compound  case  functional  remark  atoms-in-molecules charge of Sr in the pre-migration state [e]  net magnetic moment (spin) before the hop [μB]  d_min(Sr–X), X = any atom, migration initial state [angstrom]  host strain energy at the start of the migration path [eV]
an extra Sr atom in amorphous AlN  charge +2, mean over cells  DFT (r2SCAN)  a learned potential made the glass  1.49  0.0  2.55  2.81